{"compound": "orthorhombic InBSbAs", "space_group": "#25", "method": "DFT (PBEsol)", "atomic volume [Å3/atom]": 22.6}
{"compound": "Sr3LaRuZnO8", "space_group": "Amm2", "system": "+1.6% biaxial strain in the (100) plane", "method": "DFT (PBEsol)", "atomic volume [Å3/atom]": 13.8}
{"compound": "cubic Cr₇Ge", "space_group": "#200", "system": "-1% isotropic strain within the (111) plane", "method": "PET-OMat-S (machine-learned potential)", "atomic volume [Å3/atom]": 11.7}
{"compound": "cubic Li₂ZnTi₃O₈", "space_group": "#198", "method": "r2SCAN meta-GGA", "atomic volume [Å3/atom]": 10.4}
{"compound": "tetragonal HfZnBi", "space_group": "#139", "method": "DFT (PBEsol)", "atomic volume [Å3/atom]": 21.7}
{"compound": "trigonal In₃GaPAs₃", "space_group": "#156", "system": "+0.75% isotropic strain within the (0001) plane", "method": "MACE-MPA-0+D3(BJ) (machine-learned potential)", "atomic volume [Å3/atom]": 26.9}
{"compound": "trigonal Mg₅HgS₄Se₂", "space_group": "#156", "system": "-1.5% isotropic strain within the (11-20) plane", "method": "DFT (PBEsol)", "atomic volume [Å3/atom]": 23.9}
{"compound": "Th4N2As2SO", "space_group": "C222", "method": "LAK", "atomic volume [Å3/atom]": 22.1}